First-principles data

tetragonal P42/nmc ZrO₂ with Ba substituting 3.12% of the cation sites and charge-compensating vacancies on 1.56% of the O sites, clamped to the polar phase's (111) plane at +2% biaxial strain, in its own lowest orientation, one quasi-random Zr31BaO63 cell; r2SCAN+rVV10 (remark: the tetragonal cell is distorted, and is tetragonal only on average); effective number of nearest neighbors of Ba: 8.0; mean bond distance of Ba to its bonded neighbours: 2.628 Å; effective number of nearest neighbors of Zr: 6.5; mean bond distance of Zr to its bonded neighbours: 2.153 Å; effective number of nearest neighbors of O: 3.3; mean bond distance of O to its bonded neighbours: 2.156 Å
Pca2_1 Hf₀.₅Zr₀.₅O₂ (001) slab in vacuum (6 cation layers), polar axis c, Hf and Zr in alternate planes, 1×2 cell, with 2 × (OH⁻ added on the positive face and H⁺ added on the negative face) per 53 Å² cell; HSE06 on r2SCAN+rVV10 geometries (remark: not checked against measurements; sensitive to the arrangement of H; the k-mesh can miss a band edge); electron affinity χ of the positively poled surface, referenced to the bulk conduction band minimum: 1.80 eV; electron affinity (EA) based on the bulk conduction band edge, on the face with negative polarisation charge: 0.75 eV
CuAl₂ (copper dialuminide) (I4/mcm, No. 140), N-O interstitial pair, θ phase structure, 96-site supercell; RPBE on rescaled r2SCAN geometries (remark: not checked against measurements); binding energy of the lowest-energy configuration found (positive = attractive): 0.196 eV
clean Pt(111) surface, reaction MoO2Cl2 → MoO2Cl* + Cl* at a full inhibitor layer of butanethiol (bound by BuSH → C4H9S* + ½ H2; 5.4 per nm²), 1.67 nm² cell, gas at 10 Pa; transition-state theory on optB88-vdW//r2SCAN+rVV10 (remark: not checked against measurements; from a constrained structure, not a true saddle; the top may be a constrained point on the way into the layer; with estimated vibrations); lg(k/s⁻¹) for the reaction starting from the adsorbed state, 400 °C: -0.3
gas-phase dissociation Ni(MeCp)2⁻ → Ni(MeCp) + MeCp⁻; ωB97M-V//ωB97X-D3(BJ) (remark: not checked against measurements); dissociation energy at 0 K: 2.40 eV
In-Ga-Zn oxide (amorphous, 2:1:2 metal atomic ratio), O atom (bonded to 2 Ga and 1 Zn; 3.77 Å from the defect) at an O vacancy (charge 0; the missing O was bonded to 2 In and 2 Zn; nearest metals Zn at 1.6 Å, Zn at 1.7 Å, In at 1.9 Å, In at 2.6 Å and Ga at 3.4 Å); DFT (r2SCAN) (remark: not checked against measurements; a learned potential made the glass; with the core hole its sign may differ); initial-state O 1s binding energy relative to the average for oxygen in the defect-free film: -0.20 eV; O 1s binding energy shift in the initial-state approximation, relative to the same atom without the defect: -0.11 eV
Ru (ruthenium) (P6₃/mmc, No. 194), C diffusing interstitially, at the highest saddle for diffusion along [001], C next to 3 Ru; DFT (r2SCAN); lower vibrational energy ħω of C perpendicular to the migration path (host atoms fixed): 105 meV; higher vibrational energy ħω of C perpendicular to the migration path (host atoms fixed): 105 meV
the gas-phase dissociative electron attachment e⁻ + AlH(NHMe) → AlH + NHMe⁻; ωB97M-V//ωB97X-D3(BJ) (remark: not checked against measurements); thermodynamic energy threshold E_thr at 0 K: 2.20 eV
Pd₂Si (palladium silicide) (P-62m, No. 189), (10-11) face, outer planes as cut: Pd/Pd/Pd/Pd at depths of 0.0/0.3/0.6/1.1 Å; optB88-vdW//rev-vdW-DF2 (remark: not checked against measurements); E_vac − E_F: 4.89 eV; vs expt.: Pd2Si (P-62m): work function = 5.1 eV (approximate mid-value of reported values)
SiHCl₃ adsorbate on the Ni/Si-terminated NiSi(111) slab with a pre-existing Si adlayer of 2.6 atoms nm⁻², 1.16 nm² cell; rev-vdW-DF2; net charge of the adsorbed species by Bader analysis: -0.04 e; change in surface work function after adsorption: -0.34 eV; highest harmonic vibrational frequency of the adsorbate: 2234 1/cm
Y₂B₃C₂ (Cmmm, No. 65), r2SCAN structure, axes a < c < b; HSE06 + Boltzmann transport with a constant mean free path (remark: not checked against measurements); orbital magnetoresistance with the field perpendicular to the current (three-axis average, field × mean free path = 100 T nm): 0.96 %; orbital magnetoresistance with the field perpendicular to the current (three-axis average, field × mean free path = 1000 T nm): 33 %; orbital contribution to the longitudinal magnetoresistance at Bλ = 100 T nm, averaged over x, y and z: 0.46 %; orbital contribution to the longitudinal magnetoresistance at Bλ = 1000 T nm, averaged over x, y and z: 9.7 %
gaseous Sc(OH)3, name: trihydroxoscandium; CCSD(T)//ωB97X-D3(BJ) (remark: not checked against measurements); vertical ionisation energy (VIE): 10.91 eV; adiabatic ionization energy: 10.29 eV; electron affinity (adiabatic): 0.20 eV; anion VDE: 0.59 eV